crystal & case & method & remark & result \\
\hline
dissociation of adsorbed CH3CH(CH3)CH(CH3)CH3 into adsorbed CH3CH(CH3)C(CH3)CH3 and H on Ru(10-15) & - & r2SCAN+rVV10//rev-vdW-DF2 & not checked against measurements & reaction energy relative to isolated adsorbed species, without coadsorbate interactions -0.37 eV \\
dissociation of adsorbed IrO(CH2CHCH2) into adsorbed Ir(CH2CHCH2) and O on Ir(111) & - & optB88-vdW//rev-vdW-DF2 & this method puts whole depositions too far uphill & reaction energy relative to isolated adsorbed species, without coadsorbate interactions -0.18 eV \\
Ni(111) surface reaction H* + AlCl* → HCl* + Al* & - & optB88-vdW//rev-vdW-DF2 & this method puts whole depositions too far uphill & reaction energy relative to isolated adsorbed species, without coadsorbate interactions 2.21 eV \\
Si(110) surface with all other surface sites capped by H & reaction I* + H* → HI(g) (recombinative desorption) at two bonded surface atoms (Si-I and Si-H), slab model with a 1.25 nm² lateral cell & r2SCAN+rVV10 & not checked against measurements; other bonds change too & ΔE_rxn (separated products) 3.16 eV; reaction energy with products still adsorbed 2.62 eV; energy of desorption of the gaseous product 0.54 eV \\
Mo(CH2CHCHCH2)2* + O* → Mo(CH2CHCHCH2)* + CH2CHCH(CH2)O* on Mo(110) & - & r2SCAN+rVV10//rev-vdW-DF2 & this method puts whole depositions too far uphill & reaction energy relative to isolated adsorbed species, without coadsorbate interactions 1.80 eV \\
*AlCl3 + *CoCl2 → *AlCl4 + *CoCl on the mixed Al/Co-terminated CoAl(110) surface & - & rev-vdW-DF2 & this method puts whole depositions too far uphill; a bond is so stretched that an adsorbate may be little more than its pieces; the program warned about an electronic state & reaction energy relative to isolated adsorbed species, without coadsorbate interactions -0.60 eV \\
the reaction CoO(iPr-amd)* → Co(iPr-amd)* + O* on Co(0001) & iPr-amd: N,N'-diisopropylacetamidinate & r2SCAN+rVV10//rev-vdW-DF2 & this method puts whole depositions too far uphill & reaction energy relative to isolated adsorbed species, without coadsorbate interactions 0.55 eV \\
fluorinated α-Al2O3(0001), with 15.3 F per nm² & ligand transfer F* + BCl3 → Cl* + BFCl2, which hands Cl to a top Al atom (originally bonded to 3 O and 3 F), 1.37 nm² cell & RPBE//r2SCAN+rVV10 & not checked against measurements; a surface atom is also pulled from its site & ΔE_rxn (separated reactants → adsorbed products, before desorption) 1.69 eV \\
methylated a-SiO2 representing SiOCH, with surface densities of 2.8 nm⁻² for Si-CH3 and 1.4 nm⁻² for OH & reaction O-H* + MoO2Cl2 → O-MoO2Cl* + HCl at a full inhibitor layer of butylphosphonic acid (bound by BuPO3H2 + OH* → PC4H10O3* + H2O; 0.7 per nm²), 1.45 nm² of surface per supercell & ωB97M-V//r2SCAN+rVV10 & not checked against measurements; one patch of a glass that a learned potential made; the slab may have a lower form & reaction energy before product desorption, relative to the separated reactants 0.21 eV \\
TiSi2(131) surface step SiBrCl(ad) → SiCl(ad) + Br(ad) (Strukturbericht C54, Si/Ti-terminated, cell edges a < b < c) & - & optB88-vdW//rev-vdW-DF2 & not checked against measurements & reaction energy relative to isolated adsorbed species, without coadsorbate interactions -0.20 eV \\
amorphous HfO2 with 6.7 OH/nm² & reaction O-H* + Hf(MeCp)2Me(OMe) → O-Hf(MeCp)2(OMe)* + CH4 (Hf(MeCp)2Me(OMe) = methoxo(methyl)bis(methylcyclopentadienyl)hafnium) at a full inhibitor layer of bis(dimethylamino)dimethylsilane (bound by SiMe2(NMe2)2 + H* → SiC4H12N* + C2H7N; 1.7 per nm²), 1.19 nm² of surface per supercell & HSE06-D3(BJ)//r2SCAN+rVV10 & not checked against measurements; a surface atom is drawn up, over an unknown barrier; one patch of a glass that a learned potential made & reaction energy before product desorption, relative to the separated reactants -1.05 eV \\
reaction MoF* + H* → Mo* + HF* on Si-terminated hexagonal MoSi2(10-11) & - & RPBE//rev-vdW-DF2 & this method puts whole depositions too far uphill & reaction energy relative to isolated adsorbed species, without coadsorbate interactions 1.98 eV \\